First-principles data

r2SCAN+U+rVV10 gives W2Co2Cs3Cl13 (#8) an atomic volume of 27.1 Å³ per atom. DFT (r2SCAN) gives RbSbOF4 (#2) an atomic volume of 16.3 Å³ per atom. r2SCAN+rVV10 predicts that Eu2GeO4 (#139) has an atomic volume of 12.7 Å³ per atom. DFT (r2SCAN) predicts that Ba4Nb4O11 (P4/mmm) has an atomic volume of 14.6 Å³ per atom. DFT (r2SCAN) predicts that CuEu2LiSb2 (#164) has an atomic volume of 25.4 Å³ per atom. DFT (r2SCAN) predicts that CeWFeB6 (Imm2) has an atomic volume of 9.8 Å³ per atom. DFT (r2SCAN) predicts that IrFe7 (#229) has an atomic volume of 12.2 Å³ per atom. DFT (r2SCAN) gives KMg(CO3)(HCO3)·H2O (#1) an atomic volume of 9.9 Å³ per atom.